Ba3YInS6 [No. 167], calculated at 300 K
functional: r2SCAN+rVV10
phonon frequency below which 50% of the heat is carried: 36 cm-1
phonon frequency below which 90% of the heat is carried: 138 cm-1

ordered Mg0.875Cd0.0625Zn0.0625O [No. 47], calculated at 600 K
functional: r2SCAN
phonon frequency below which 50% of the heat is carried: 66 cm-1
phonon frequency below which 90% of the heat is carried: 286 cm-1

ZnInRhO4 [No. 74], calculated at 600 K
functional: r2SCAN
phonon frequency below which 50% of the heat is carried: 57 cm-1
phonon frequency below which 90% of the heat is carried: 180 cm-1

TiV2Se4 [No. 12], calculated at 300 K
functional: r2SCAN
phonon frequency below which 50% of the heat is carried: 61 cm-1
phonon frequency below which 90% of the heat is carried: 135 cm-1

gadolinium pyrosilicate [No. 14], calculated at 300 K
functional: r2SCAN
phonon frequency below which 50% of the heat is carried: 53 cm-1
phonon frequency below which 90% of the heat is carried: 150 cm-1

SrCaPb [No. 62], calculated at 300 K
functional: r2SCAN
phonon frequency below which 50% of the heat is carried: 34 cm-1
phonon frequency below which 90% of the heat is carried: 64 cm-1

Mg2P2Se6 [No. 12], calculated at 300 K
functional: r2SCAN+rVV10
phonon frequency below which 50% of the heat is carried: 42 cm-1
phonon frequency below which 90% of the heat is carried: 79 cm-1

BaYSi4N7 [No. 186], calculated at 300 K
functional: r2SCAN
phonon frequency below which 50% of the heat is carried: 73 cm-1
phonon frequency below which 90% of the heat is carried: 212 cm-1

wurtzstannite CZTS, calculated at 300 K
functional: r2SCAN
phonon frequency below which 50% of the heat is carried: 39 cm-1
phonon frequency below which 90% of the heat is carried: 73 cm-1

AuP [No. 74], calculated at 600 K
functional: r2SCAN
phonon frequency below which 50% of the heat is carried: 41 cm-1
phonon frequency below which 90% of the heat is carried: 196 cm-1

Mg3WO6 [No. 148], calculated at 300 K
functional: r2SCAN
phonon frequency below which 50% of the heat is carried: 61 cm-1
phonon frequency below which 90% of the heat is carried: 251 cm-1

ferrous pseudobrookite (iron dititanate), calculated at 600 K
functional: r2SCAN+U
phonon frequency below which 50% of the heat is carried: 74 cm-1
phonon frequency below which 90% of the heat is carried: 344 cm-1

CaScAlSiO6 [No. 14], calculated at 600 K
functional: r2SCAN
phonon frequency below which 50% of the heat is carried: 86 cm-1
phonon frequency below which 90% of the heat is carried: 301 cm-1

SrMg5Bi4 [P-3m1], at 300 K
functional: r2SCAN+rVV10
phonon frequency below which 50% of the heat is carried: 38 cm-1
phonon frequency below which 90% of the heat is carried: 79 cm-1

CsDyCdSe3 [No. 63], calculated at 300 K
functional: r2SCAN+rVV10
phonon frequency below which 50% of the heat is carried: 37 cm-1
phonon frequency below which 90% of the heat is carried: 116 cm-1

Ti6O [P-31m], at 300 K
functional: r2SCAN
phonon frequency below which 50% of the heat is carried: 127 cm-1
phonon frequency below which 90% of the heat is carried: 207 cm-1

Ca2YbRuO6 [No. 14], calculated at 300 K
functional: r2SCAN
phonon frequency below which 50% of the heat is carried: 56 cm-1
phonon frequency below which 90% of the heat is carried: 170 cm-1

Zr3O [No. 155], calculated at 600 K
functional: r2SCAN
phonon frequency below which 50% of the heat is carried: 82 cm-1
phonon frequency below which 90% of the heat is carried: 145 cm-1

zinc phosphorus trisulfide [No. 12], calculated at 300 K
functional: r2SCAN+rVV10
phonon frequency below which 50% of the heat is carried: 36 cm-1
phonon frequency below which 90% of the heat is carried: 110 cm-1

Cu2MgSiTe4 [No. 121], calculated at 300 K
functional: r2SCAN+rVV10
phonon frequency below which 50% of the heat is carried: 30 cm-1
phonon frequency below which 90% of the heat is carried: 72 cm-1

Mg2Sc3CrS8 [No. 166], calculated at 300 K
functional: r2SCAN
phonon frequency below which 50% of the heat is carried: 54 cm-1
phonon frequency below which 90% of the heat is carried: 143 cm-1

Bi2MgPdO6 [No. 14], calculated at 600 K
functional: r2SCAN
phonon frequency below which 50% of the heat is carried: 42 cm-1
phonon frequency below which 90% of the heat is carried: 193 cm-1

MgAl2Te4 [No. 121], calculated at 600 K
functional: r2SCAN+rVV10
phonon frequency below which 50% of the heat is carried: 41 cm-1
phonon frequency below which 90% of the heat is carried: 82 cm-1

BaGa2SiSe6 [No. 1], calculated at 300 K
functional: r2SCAN+rVV10
phonon frequency below which 50% of the heat is carried: 30 cm-1
phonon frequency below which 90% of the heat is carried: 97 cm-1

olivine cobalt orthosilicate, calculated at 300 K
functional: r2SCAN+U
phonon frequency below which 50% of the heat is carried: 73 cm-1
phonon frequency below which 90% of the heat is carried: 179 cm-1

Cu2SiTe3 [No. 9], calculated at 300 K
functional: r2SCAN+rVV10
phonon frequency below which 50% of the heat is carried: 31 cm-1
phonon frequency below which 90% of the heat is carried: 79 cm-1

CuMg(SeO4)2 [No. 14], calculated at 300 K
functional: r2SCAN
phonon frequency below which 50% of the heat is carried: 52 cm-1
phonon frequency below which 90% of the heat is carried: 169 cm-1

Cu2Cr3HfSe8 [No. 166], calculated at 600 K
functional: r2SCAN
phonon frequency below which 50% of the heat is carried: 30 cm-1
phonon frequency below which 90% of the heat is carried: 98 cm-1

CaAlAsO [No. 186], calculated at 600 K
functional: r2SCAN
phonon frequency below which 50% of the heat is carried: 80 cm-1
phonon frequency below which 90% of the heat is carried: 169 cm-1

Ba2Ca2SbAsO [No. 107], calculated at 600 K
functional: r2SCAN+rVV10
phonon frequency below which 50% of the heat is carried: 37 cm-1
phonon frequency below which 90% of the heat is carried: 184 cm-1

double perovskite Sr2AlTaO6 [Fm-3m], at 300 K
functional: r2SCAN
phonon frequency below which 50% of the heat is carried: 139 cm-1
phonon frequency below which 90% of the heat is carried: 372 cm-1

CdAlSbS [No. 160], calculated at 600 K
functional: r2SCAN+rVV10
phonon frequency below which 50% of the heat is carried: 36 cm-1
phonon frequency below which 90% of the heat is carried: 84 cm-1